First-principles data

Formula & Symmetry & Functional & Result \\
\hline
C$_{26}$H$_{32}$Cd$_{2}$N$_{6}$O$_{12}$ & No. 2 & r²SCAN + spin-orbit coupling & valence spin splitting 0.00 meV; valence spin splitting coefficient α 0.00 eV Å; conduction spin splitting 0.00 meV; conduction spin splitting coefficient α 0.00 eV Å \\
K$_{3}$TlBe$_{2}$F$_{8}$ (potassium thallium beryllium fluoride) & No. 164 & r²SCAN + spin-orbit coupling & valence spin splitting 0.00 meV; valence spin splitting coefficient α 0.00 eV Å; conduction spin splitting 0.00 meV; conduction spin splitting coefficient α 0.00 eV Å \\
ScOF & No. 14 & r²SCAN + spin-orbit coupling & valence spin splitting 0.00 meV; valence spin splitting coefficient α 0.00 eV Å; conduction spin splitting 0.00 meV; conduction spin splitting coefficient α 0.00 eV Å \\
AgZnGaF6 & P-31c & r²SCAN + spin-orbit coupling & valence spin splitting 0.00 meV; valence spin splitting coefficient α 0.00 eV Å; conduction spin splitting 0.00 meV; conduction spin splitting coefficient α 0.00 eV Å \\
Tl$_{6}$TaVS$_{8}$ (thallium tantalum vanadium sulfide) & No. 215 & r²SCAN + spin-orbit coupling & valence spin splitting 0.00 meV; valence spin splitting coefficient α 0.06 eV Å; conduction spin splitting 0.00 meV \\
PtK$_{2}$Te$_{3}$O$_{12}$ & No. 166 & r²SCAN + spin-orbit coupling & valence spin splitting 0.00 meV; valence spin splitting coefficient α 0.00 eV Å; conduction spin splitting 0.00 meV; conduction spin splitting coefficient α 0.00 eV Å \\
LiAgP2S6 & C2/c & r²SCAN + spin-orbit coupling & valence spin splitting 0.00 meV; valence spin splitting coefficient α 0.00 eV Å; conduction spin splitting 0.00 meV; conduction spin splitting coefficient α 0.00 eV Å \\
K$_{3}$CdH$_{5}$ (potassium cadmium hydride) & No. 140 & r²SCAN + spin-orbit coupling & valence spin splitting 0.00 meV; valence spin splitting coefficient α 0.00 eV Å; conduction spin splitting 0.00 meV; conduction spin splitting coefficient α 0.00 eV Å \\
Na$_{3}$Cd$_{2}$Cl$_{7}$ (sodium cadmium chloride) & No. 36 & r²SCAN + spin-orbit coupling & valence spin splitting 2 meV; conduction spin splitting 0.00 meV \\
BaSn2P2 & P42mc & r²SCAN + spin-orbit coupling & valence spin splitting 110 meV; conduction spin splitting 0.00 meV \\
CaCd$_{3}$Cl$_{8}$ (calcium cadmium chloride) & No. 166 & r²SCAN + spin-orbit coupling & valence spin splitting 0.00 meV; valence spin splitting coefficient α 0.00 eV Å; conduction spin splitting 0.00 meV; conduction spin splitting coefficient α 0.00 eV Å \\
Rb2CeSnS4 & P2/m & r²SCAN + spin-orbit coupling & valence spin splitting 0.00 meV; valence spin splitting coefficient α 0.00 eV Å; conduction spin splitting 0.00 meV; conduction spin splitting coefficient α 0.00 eV Å \\
CsCuMgS$_{2}$ (cesium copper magnesium sulfide) & No. 67 & r²SCAN + spin-orbit coupling & valence spin splitting 0.00 meV; valence spin splitting coefficient α 0.00 eV Å; conduction spin splitting 0.00 meV; conduction spin splitting coefficient α 0.00 eV Å \\
Sr$_{3}$GeTe$_{4}$ & No. 31 & r²SCAN + spin-orbit coupling & valence spin splitting 120 meV; conduction spin splitting 0.00 meV \\
Bi4V2O11 & P21/c & r²SCAN + spin-orbit coupling & valence spin splitting 0.00 meV; valence spin splitting coefficient α 0.00 eV Å; conduction spin splitting 0.00 meV; conduction spin splitting coefficient α 0.00 eV Å \\
ZrTlS$_{2}$F & No. 11 & r²SCAN + spin-orbit coupling & valence spin splitting 0.00 meV; valence spin splitting coefficient α 0.00 eV Å; conduction spin splitting 0.00 meV; conduction spin splitting coefficient α 0.00 eV Å \\
Li2Ti2CoIrGe2 & P-4m2 & r²SCAN + spin-orbit coupling & valence spin splitting 0.00 meV; conduction spin splitting 37 meV \\
BaTlTeBr & No. 166 & r²SCAN + spin-orbit coupling & valence spin splitting 0.00 meV; valence spin splitting coefficient α 0.00 eV Å; conduction spin splitting 0.00 meV; conduction spin splitting coefficient α 0.00 eV Å \\
LiTlO$_{2}$ (lithium thallium oxide) & No. 141 & r²SCAN + spin-orbit coupling & valence spin splitting 0.00 meV; valence spin splitting coefficient α 0.00 eV Å; conduction spin splitting 0.00 meV; conduction spin splitting coefficient α 0.00 eV Å \\
tetragonal RbK3S2 & P-4m2 & r²SCAN + spin-orbit coupling & valence spin splitting 0.00 meV; conduction spin splitting 0.00 meV \\
BaKAsS$_{4}$ & No. 11 & r²SCAN + spin-orbit coupling & valence spin splitting 0.00 meV; valence spin splitting coefficient α 0.00 eV Å; conduction spin splitting 0.00 meV; conduction spin splitting coefficient α 0.00 eV Å \\
C$_{17}$H$_{18}$N$_{2}$OS & No. 2 & r²SCAN + spin-orbit coupling & valence spin splitting 0.00 meV; valence spin splitting coefficient α 0.00 eV Å; conduction spin splitting 0.00 meV; conduction spin splitting coefficient α 0.00 eV Å \\
C$_{17}$H$_{12}$FN$_{3}$OS$_{2}$ & No. 2 & r²SCAN + spin-orbit coupling & valence spin splitting 0.00 meV; valence spin splitting coefficient α 0.00 eV Å; conduction spin splitting 0.00 meV; conduction spin splitting coefficient α 0.00 eV Å \\
Sr3TeS2 & Immm & r²SCAN + spin-orbit coupling & valence spin splitting 0.00 meV; valence spin splitting coefficient α 0.00 eV Å; conduction spin splitting 0.00 meV; conduction spin splitting coefficient α 0.00 eV Å \\
KLaO$_{2}$ (potassium lanthanum oxide) & No. 194 & r²SCAN + spin-orbit coupling & valence spin splitting 0.00 meV; valence spin splitting coefficient α 0.00 eV Å; conduction spin splitting 0.00 meV; conduction spin splitting coefficient α 0.00 eV Å \\
SrYO$_{4}$B & No. 62 & r²SCAN + spin-orbit coupling & valence spin splitting 0.00 meV; valence spin splitting coefficient α 0.00 eV Å; conduction spin splitting 0.00 meV; conduction spin splitting coefficient α 0.00 eV Å \\
LiNbBr6 & R-3 & r²SCAN + spin-orbit coupling & valence spin splitting 0.00 meV; valence spin splitting coefficient α 0.00 eV Å; conduction spin splitting 0.00 meV; conduction spin splitting coefficient α 0.00 eV Å \\
C$_{19}$H$_{11}$Br$_{2}$NO & No. 2 & r²SCAN + spin-orbit coupling & valence spin splitting 0.00 meV; valence spin splitting coefficient α 0.00 eV Å; conduction spin splitting 0.00 meV; conduction spin splitting coefficient α 0.00 eV Å \\
Mg$_{2}$PdH$_{4}$ (magnesium palladium hydride) & No. 15 & r²SCAN + spin-orbit coupling & valence spin splitting 0.00 meV; valence spin splitting coefficient α 0.00 eV Å; conduction spin splitting 0.00 meV; conduction spin splitting coefficient α 0.00 eV Å \\
KIn$_{3}$Cr$_{2}$O$_{14}$H$_{6}$ & No. 166 & r²SCAN + spin-orbit coupling & valence spin splitting 0.00 meV; valence spin splitting coefficient α 0.00 eV Å; conduction spin splitting 0.00 meV; conduction spin splitting coefficient α 0.00 eV Å \\
RbLa2C6O6N6Cl & P63/m & r²SCAN + spin-orbit coupling & valence spin splitting 0.00 meV; valence spin splitting coefficient α 0.00 eV Å; conduction spin splitting 0.00 meV; conduction spin splitting coefficient α 0.00 eV Å \\
C$_{4}$H$_{6}$S$_{3}$ & No. 14 & r²SCAN + spin-orbit coupling & valence spin splitting 0.00 meV; valence spin splitting coefficient α 0.00 eV Å; conduction spin splitting 0.00 meV; conduction spin splitting coefficient α 0.00 eV Å \\